Simulation summary

According to transition-state theory on optB88-vdW//r2SCAN+rVV10 (no better than guessing on published processes), the initial uptake of trihydrido(trimethylamine)aluminium with no inhibitor on bare Ru(0001) surface relative to amorphous SiO2 with 4.1 OH nm⁻² (precursor at 10 Pa) (remark: r2SCAN+rVV10 missed its lab check on sticking probabilities; first steps on ideal surfaces, not a film's selectivity; one patch of a glass that a learned potential made; the slab has a lower form; this approach missed its lab check on selectivity; uptake on Ru(0001) may be too high) has a log10 of the Ru(0001)/SiO2 uptake rate ratio at 150 °C of 0.0, a log10 of the Ru(0001)/SiO2 uptake rate ratio at 250 °C of 0.0 and a log10 of the Ru(0001)/SiO2 uptake rate ratio at 350 °C of 0.0.